First-principles data

Crystal; Symmetry; Case; Functional; Remark; Result
Sn₃SSe₃Te₂; #156; on the lattice of Zr3SSe3Te2; r²SCAN+D3(BJ); -; lowest optical phonon frequency at Γ (imaginary shown as negative) 18.73 1/cm
Ba₂BiI; #166; -; PBEsol; -; me* 0.35 m₀
Hf₂SiO; #194; +0.5% biaxial strain in the (0001) plane; PBEsol; -; "near-Fermi-level density of states (DOS, window half-width ≈ 0.2 eV) 0.288 states/eV per atom; total energy per atom referenced to zero strain 0.484 meV per atom; mean biaxial stress (tension positive) 1.081 GPa"
chalcopyrite BeGeN₂; -; -; SevenNet-0 (machine-learned potential); -; E_form -0.68 eV atom⁻¹
Hf₂ZnCu; #123; -; rMS-RPBEl; -; cell volume per atom 17.2 Å³/atom
MgHg₆Te₇; #160; -1.6% uniaxial strain along [0001]; r²SCAN; -; lowest optical phonon frequency at Γ (imaginary shown as negative) 12.90 1/cm
Mg2LaBiO6; R-3; -; PBEsol; -; cell volume per atom 13.7 Å³/atom
KCuO; #139; -; vdW-DF-cx; -; calculated minimum direct band gap 1.302 eV
TiAlMoNi; #35; -; MACE-MPA-0 (machine-learned potential); -; cell volume per atom 14.0 Å³/atom
SbNO; #9; -0.5% biaxial strain in the (001) plane; BEEF-vdW; without LO-TO splitting; highest Γ-point phonon frequency 812 1/cm
Cu4TiTeS3; Cm; -; HSE06; -; cell volume per atom 19.3 Å³/atom
hexagonal vanadium disilicide; -; +2.25% shear strain between [11-20] and [1-100]; HSE12s; without LO-TO splitting; highest Γ-point phonon frequency 462 1/cm
lead(II) metavanadate; #12; -; HSE06; without LO-TO splitting; highest Γ-point phonon frequency 1027 1/cm
CdSiPBi; I212121; +1.2% uniaxial strain along [010]; r²SCAN; -; "lattice parameter a 5.854 Å; cell length b 6.330 Å; unit cell dimension c 11.56 Å; density 5.899 g cm⁻³; ⟨dNN⟩ 2.478 Å; shortest Cd–neighbor distance in the first coordination shell 2.655 Å"
Sc₂SiTe; #166; -; WC; doubtful: it includes the strain energy of another functional's geometry; E_form -0.98 eV atom⁻¹
Ta₃AgAu; #107; -; LDA; -; near-Fermi-level density of states (DOS, window half-width ≈ 0.4 eV) 0.609 states/eV per atom